First-principles data

1. SiMe4 adsorbed on fluorinated β-Ga2O3(010), with 2.9 terminal F and 8.7 bridging F per nm², molecularly adsorbed at 0.73 per nm²: ωB97M-V//r2SCAN+rVV10 (remark: not checked against measurements; the surface is metastable, as it has a lower form; a bond of the surface opens) adsorption energy E_ads (negative = exothermic) -0.71 eV